First-principles data

- amorphous SiO2 with 4.1 OH per nm², C atom (in C3H8ClOSi; bonded to 3 H and C) of the adsorbed product of the step O-Si(nPr)Cl2* + H2O → O-Si(nPr)Cl(OH)* + HCl (earlier: Si(nPr)Cl3 binds at O-H and loses Cl as HCl), coverage 0.69 per nm²: r2SCAN ΔSCF on r2SCAN+rVV10 geometries (remark: not checked against measurements; one small patch, and a learned potential made the glass; the surface is metastable, as it has a lower form; the product may have lower forms) core-level C 1s binding-energy shift (relative to C bonded to 3 H and C in gaseous Si(nPr)Cl3) -0.67 eV, initial-state part of the C 1s shift (relative to C bonded to 3 H and C in gaseous Si(nPr)Cl3) -0.20 eV, final-state (screening) part of the C 1s shift (relative to C bonded to 3 H and C in gaseous Si(nPr)Cl3) -0.47 eV
- HfO2(-111) (monoclinic, fluorinated, F coverage 18.3 nm⁻²), C atom (bonded to 3 H and C; one of 2 alike) of intact adsorbed acetylacetone (enol), adsorption density 0.76 nm⁻²: PBEsol ΔSCF on r2SCAN+rVV10 geometries (remark: not checked against measurements; the surface is metastable, as it has a lower form; a bond of the surface opens) C 1s binding energy shift relative to C bonded to 3 H and C in gas-phase Hacac (1.50 Å from its heavy neighbor) 1.33 eV
- bare Mo(110), C atom (bonded to 3 H and N, and to Mo of the surface) of intact adsorbed Ta(NMe2)5, coverage 0.89 per nm²: RPBE ΔSCF on r2SCAN+rVV10 geometries (remark: not checked against measurements; partly dissociated, with a bond stretched by over 18%; at best metastable, as a reacted form is lower) C 1s CLS vs. C bonded to 3 H and N in gaseous pentakis(dimethylamido)tantalum(V), aligned to the vacuum level by adding the adsorbate-free slab's work function -0.73 eV
- Si0.5Ge0.5(100)-(2×1):H with one H per dimer atom, C atom (in C2H5Zn; bonded to 3 H and C) of reacted ZnEt2 (split into C2H5Zn (on Ge) and C2H5 (on Si)), adsorption density 0.82 nm⁻²: PBEsol ΔSCF on r2SCAN+rVV10 geometries (remark: not checked against measurements; one random arrangement of the alloy; other products may be lower) core-level C 1s binding-energy shift (relative to C bonded to 3 H and C in gaseous ZnEt2) -0.67 eV